Calculated properties

With MACE-MPA-0 (machine-learned potential), we obtain for orthorhombic PdZn<sub>5</sub> in Amm2, orthorhombic a volume of 15 Å³/atom. With PBEsol, we obtain for monoclinic Sc<sub>4</sub>SbTe<sub>4</sub> in C2/m, monoclinic a volume of 27 Å³/atom. With WC, we obtain for RuPb2 in P42/mnm a volume of 26 Å³/atom. With r2SCAN, we obtain for monoclinic NiPtBi<sub>3</sub> in P2<sub>1</sub>/m, monoclinic a volume of 24 Å³/atom. With PBEsol, we obtain for orthorhombic La<sub>2</sub>AsTe in Pmmn, orthorhombic a volume of 31 Å³/atom. Calculations on LuScGe2 in Pm with PET-OMat-S (machine-learned potential) yield a volume of 20 Å³/atom. Calculations on orthorhombic Rb<sub>2</sub>CuAuI<sub>4</sub>Br<sub>2</sub> in Fmmm, orthorhombic with PBEsol yield a volume of 35 Å³/atom. Calculations on orthorhombic Hf<sub>4</sub>SeS in Amm2, orthorhombic with PET-OMat-S (machine-learned potential) yield a volume of 20 Å³/atom. Calculations on monoclinic Cs<sub>2</sub>CaZn<sub>2</sub>SeS<sub>3</sub> in Cm, monoclinic with PBEsol yield a volume of 26 Å³/atom. Calculations on orthorhombic Sc<sub>5</sub>PBi<sub>4</sub> in Immm, orthorhombic with PET-OMat-S (machine-learned potential) yield a volume of 26 Å³/atom. Calculations on Bi4YIn3O12 in P1 with r2SCAN yield a volume of 14 Å³/atom. With r2SCAN, we obtain for cubic MgZrPtPd in F-43m, cubic a volume of 17 Å³/atom. With EAM (force field), we obtain for tetragonal Pt<sub>4</sub>AuCu in P4/mmm, tetragonal a volume of 15 Å³/atom. With PBEsol, we obtain for Zr2S3 in C2/m a volume of 20 Å³/atom. Calculations on orthorhombic Ta<sub>3</sub>GaN in Cmcm, orthorhombic with PBEsol yield a volume of 14 Å³/atom. With r2SCAN, we obtain for orthorhombic TaW<sub>5</sub>As<sub>6</sub> in Amm2, orthorhombic a volume of 16 Å³/atom.